DFT results

Formula	Symmetry	Case	Functional	Remark	Result
hexagonal Mn2YRbO6	P-6m2	-	SevenNet-l3i5 (machine-learned potential)	-	volume 13.0 Å³/atom
tetragonal Ru2WNb2Ta	P4mm	+0.75% biaxial strain in the (110) plane	r2SCAN	-	calculated band gap 0.00 eV
monoclinic VTiNb2O8	Cm	-	MACE-MPA-0 (machine-learned potential)	without LO-TO splitting	highest zone-center phonon 754 cm-1
anhydrite (calcium sulfate)	-	-	PBEsol	-	electron effective mass 0.52 m_e
GdPtHgAg	F-43m	-	PBEsol+U	-	magnetic moment 1.81 μB/atom
BiSbSeTe2	-	atomically thin sheet, +1% biaxial strain in its plane	PBEsol	-	calculated smallest direct gap 0.973 eV
orthorhombic SnMgH3	Cmcm	-	PBEsol	-	volume 12.0 Å³/atom
orthorhombic Al3Au3Hf2	Amm2	on the lattice of Hf2Au3Ga3	PBE	-	calculated band gap 0.00 eV
rhombohedral AlCu2Ir	R3m	at 2.5 GPa	r2SCAN	-	density of states within about 0.2 eV of the Fermi level 0.423 states/eV per atom
monoclinic MnSe2O6	P21/c	+3% uniaxial strain along [001], other dimensions held	r2SCANh	-	largest spin moment on one atom 2.916 μB
orthorhombic ordered W0.2Mo0.8C	Amm2	+1.6% biaxial strain in the (001) plane, other dimensions held	PBEsol	-	mean distance to the nearest neighbour 2.201 Å; shortest distance from W to its first shell of neighbours 2.196 Å; longest distance from W to its first shell of neighbours 2.205 Å
hexagonal ordered Ge0.25Si0.75	P-6m2	+0.75% biaxial strain in the (11-20) plane	Tersoff (force field)	-	energy relative to the unstrained cell 1.349 meV/atom; mean in-plane stress, positive in tension 1.381 GPa
monoclinic ordered Ga0.5In1.5O3	Pm	-	mBJ	doubtful	hole mass (harmonic mean over directions) 2.012 m_e
trigonal ordered Sn0.25Si0.75	P3m1	-	PET-OMat-S (machine-learned potential)	without LO-TO splitting	highest zone-center phonon 444 cm-1
rhombohedral ordered Zr0.5Ti0.5N	R-3m	-	WC	doubtful: it includes the strain energy of another functional's geometry	formation energy -1.89 eV/atom
GST124 (GeSb2Te4)	-	atomically thin sheet	vdW-DF2	doubtful	ionization potential 5.59 eV